First-principles data

At the SCAN+rVV10 level, a (010)-cut slab of Zn5Ni2La (thickness: approx. 7 Å, indexing: ordered cell) shows a work function of 4.1 eV.
At the DFT (r2SCAN) level, Al2Pt4LaMg (R-3m, #166) shows a volume of 18 Å³/atom.